| Crystal | Case | Theory | Remark | Δ_subH at 298 K [kJ mol⁻¹] |
|---|---|---|---|---|
| solid Ni(C8H16N3S2)2 (C8H16N3S2 has SMILES CCN(CC)C([S-])=NC(=S)N(C)C) | molecular crystal, space group P21/c, 2 formula units per primitive cell | r2SCAN-D4//rev-vdW-DF2 | the same calculation in rev-vdW-DF2 missed its lab check on differences between like compounds | 201.5 |
| solid Rh(C6H8)(C5H4Me) (C6H8 has SMILES C1=CCCC=C1) | molecular crystal, space group P21/c, 4 formula units per primitive cell, hypothetical packing copied from the Ir analogue | r2SCAN+rVV10//rev-vdW-DF2 | the same calculation in rev-vdW-DF2 missed its lab check on differences between like compounds | 100.5 |
| solid Pd(C8H5F3NO)2 (C8H5F3NO has SMILES [O-]C(=Cc1ccccn1)C(F)(F)F) | molecular crystal, space group P-1, 2 formula units per primitive cell | r2SCAN+rVV10//rev-vdW-DF2 | the same calculation in rev-vdW-DF2 missed its lab check on differences between like compounds | 162.5 |
| sublimation 1/2 Hf2(C6H15NSi)2(NMe2)4(s) → HfC10H27N3Si(g) (C6H15NSi has SMILES CC(C)(C)[Si](C)(C)[N-2]) | molecular crystal, space group P21/c, 2 formula units per primitive cell | rev-vdW-DF2 | this method missed its lab check on differences between like compounds; this functional's sublimation energies depend on the pseudopotentials | 342.3 |